Simulation summary

formula, case, method, remark, net Bader charge of the reacting In atom at the saddle point [e], net Bader charge of the reacting N atom at the saddle point [e], net Bader charge of the reacting O atom at the saddle point [e], net Bader charge of the reacting H atom at the saddle point [e]
"hydroxylated β-Ga₂O₃ substrate, (010) face, OH site density 5.8 nm^-2 (terminal) and 5.8 nm^-2 (bridging)", "reaction O-In(NMe2)2* + H2O → O-In(NMe2)(OH)* + HNMe2 (co-reactant's ligand exchange; following O-H* + In(NMe2)3 → O-In(NMe2)2* + HNMe2; the grafted In is bonded to one O and two OH of the surface), 1.37 nm² cell", r²SCAN+rVV10, the saddle covers only a later part of the step, 1.87, -1.14, -1.28, 0.47